Pd1 Pt1 Se2 Te2 (010) [P21/c, No. 14], 6.5 Å film by TASK → computed direct gap Eg,dir 0.676 eV
Al3 Cu1 Ge2 Zr3 [P-62m, No. 189], neutral missing Al atom, 27-atom cell by hybrid DFT (HSE06) → D(E) averaged from about 0.4 eV below to about 0.4 eV above EF 0.387 states/eV per atom
Hf1 N6 Ti1 Zr4 [P4mm, No. 99] by DFT (LDA) → D(E) averaged from about 0.4 eV below to about 0.4 eV above EF 0.356 states/eV per atom
NiPo [P63/mmc], Zn substituting for Ni, 1 in 16 by DFT (r2SCAN) → unit-cell parameter a 4.201 Å, c-axis lattice parameter 5.365 Å, ⟨d⟩ from the doped site to its 8 NNs 2.806 Å, atomic volume change ΔΩ/Ω0 1.558 %
AgCrTe2 [R-3m], (10-10) surface, 5.7 Å film by MS1 → magnetization M 0.85 μB per atom
As1 P2 Sr1 [P-1, No. 2] by rVV10 → computed energy gap 0.48 eV
SrRuGa [P4/nmm] by hybrid DFT (HSE06) → computed energy gap 0.00 eV
Ag3 Cu1 [P63/mmc, No. 194] by DFT (r2SCAN) → formation enthalpy 0.09 eV/atom
O6 Sr2 Ta1 Ti1 [Fm-3m, No. 225] by DFT (r2SCAN) → unit-cell parameter a 7.949 Å
Al5 Au1 Ru4 (101) [P4/mmm, No. 123], 8.9 Å film by rev-vdW-DF2 (remark: doubtful: it includes the strain energy of another functional's geometry) → surface energy 2.60 J/m2
Pt1 Se2 Te2 Zr1 [Cm, No. 8], freestanding sheet, 1 layer by HSEsol → computed direct gap Eg,dir 1.138 eV
YAu3Ga2 [C2/m] by DFT (LDA) → D(E) averaged from about 0.4 eV below to about 0.4 eV above EF 0.360 states/eV per atom